First-principles data

LaMg8Cu4 (I4/mmm) by DFT-r2SCAN => Cu quadrupolar coupling constant C_Q (absolute value) 12.2 MHz, max. NQR freq. (Cu) 6.38 MHz
rhombohedral RhScSr3O6 (R-3c, rhombohedral) by DFT-r2SCAN => O quadrupolar coupling constant C_Q (absolute value) 4.48 MHz, max. NQR freq. (O) 1.34 MHz